Simulation summary

According to TASK on r²SCAN geometries, cubic BN (F-43m) with C/(C+B) = 1.56% (1.3×10²¹ cm⁻³) (regular array of uncharged dopant atoms, r2SCAN-optimized cell of the undoped host, site point group 3m, spin-orbit effects omitted) (remark: not checked against measurements) has a doping-induced shift of the lowest level of the split valence band edge (minority spin) of -0.439 eV, a minority-spin spectral weight of the lowest level of the split valence band edge of 13 %, a change in energy with doping of the next-to-lowest level split from the top of the valence band, for minority spin of -0.025 eV, a spectral weight of the next-to-lowest minority-spin level formed by the splitting of the top of the valence band of 66 %, a doping shift of the third-lowest component of the split valence band edge, minority spin of 0.392 eV and a minority-spin VB-edge spectral weight in the third-lowest split level of 20 %.